We ran MS-B86bl on PbSe (Pm-3m) (at a pressure of 2 GPa) and found that its mean Fermi velocity is 5.094 10⁵ m/s.
When In2CuSn (Fm-3m) (at a pressure of 4 GPa) is calculated with OFR2 (remark: doubtful), the mean Fermi velocity is 8.383 10⁵ m/s.
When LaHg2Tl (Fm-3m) is calculated with DFT (LDA), the mean Fermi velocity is 6.033 10⁵ m/s, the shear modulus (Hill average) is 14.01 GPa, the Young's modulus (Hill average) is 39.30 GPa, the elastic constant C11 is 75.33 GPa, the elastic constant C12 is 63.26 GPa and the elastic constant C44 is 24.35 GPa.
We ran DFT (r2SCAN) on TiNi2Pt (P4/mmm) (+3% biaxial strain in the (001) plane) and found that its mean Fermi velocity is 1.827 10⁵ m/s, its energy relative to the unstrained cell is 21.57 meV/atom and its mean in-plane stress, positive in tension is 8.617 GPa.